## α-cristobalite SiO$_2$(101) surface with 4.9 single silanol groups/nm², reaction Ge-O-H* + GaMe3 → Ge-O-GaMe2* + CH4 (next cycle's ligand exchange; following O-H* + GeCl4 → O-GeCl3* + HCl and then O-GeCl3* + H2O → O-GeCl2(OH)* + HCl and then O-GeCl2(OH)* + H2O → O-GeCl(OH)2* + HCl and then O-GeCl(OH)2* + H2O → O-Ge(OH)3* + HCl; the grafted Ge is bonded to one O of the surface), simulation cell of area 1.63 nm²
RPBE//r2SCAN+rVV10 results
remark: not checked against measurements
energy change on reactant adsorption (adsorbed minus separated): 0.20 eV
ΔE$_{rxn}$ (separated reactants → separated products): -0.92 eV
ΔE$_{rxn}$ (separated reactants → separated products, best site found): -1.07 eV
reaction energy ΔE from non-interacting reactants to adsorbed products, desorption not included: -0.64 eV
energy change on desorption of the product molecule (adsorbed → gas): -0.29 eV

## F-Si(110) surface with each top Si atom singly terminated, etch step (*Si)(*SiF)2SiF + Cl2(g) → (*Si)(*SiF)SiClF + *SiClF (Cl2 breaking the Si-Si chain bond), in-plane cell area of 1.25 nm²
HSE06-D3(BJ)//r2SCAN+rVV10 results
remark: not checked against measurements
energy change on adsorption of the intact reactant (negative if bound): -0.22 eV
energy change on forming the product from the separated reactants: -1.55 eV

## Ge(100)-(2×1), with one H on each dimer atom, etch step (*Ge)2GeBr2 + HBr(g) → (*Ge)GeBr3 + *GeH (HBr breaking the Ge-Ge back bond; once the site has reacted with 1 HBr), 1.28 nm² cell
r2SCAN+rVV10 results
remark: not checked against measurements
energy change on adsorption of the intact reactant (negative if bound): -0.22 eV
energy change on forming the product from the separated reactants: -0.29 eV